Formula, System, Theory, Remark, "Removal energy (at the easiest site found, with any ligands taken from the surface) [eV]"
"fluorinated anatase TiO2(001), with 4.7 terminal F per nm², after adsorbing 3.1 HF per nm²", "removal of one surface atom as TiF4(g), 1.28 nm² cell", r2SCAN+rVV10, "not checked against measurements; a rebuilt layer, which a real surface needn't reach; an upper bound", 3.47
"initially bare diamond(100), with symmetric dimers (2×1), after adsorbing 7.9 HCl per nm²", "removal of one surface atom as CCl4(g), 1.01 nm² cell", RPBE//r2SCAN+rVV10, not checked against measurements; an upper bound; r2SCAN+rVV10's magnetism here may be an artefact, 7.10
initially bare (110)-oriented GaAs after a surface uptake of 4.4 × 10¹⁴ HBr/cm², "removal of one surface atom as GaBr3(g), 1.35 nm² cell", HSE06//r2SCAN+rVV10, not checked against measurements; an upper bound, 2.97
initially bare wurtzite ZnO(10-10) after substituting 2 Br for each of 1.5 O per nm², "removal of one surface atom as ZnBr2(g), 1.34 nm² cell", RPBE//r2SCAN+rVV10, "not checked against measurements; a rebuilt layer, which a real surface needn't reach; an upper bound", 1.49